When CdSn3Te4 (space group Pm-3m) is calculated with HSE (remark: doubtful: it includes the strain energy of another functional's geometry), the energy of mixing from SnTe and CdTe in the Fm-3m structure is -4.161 meV/atom.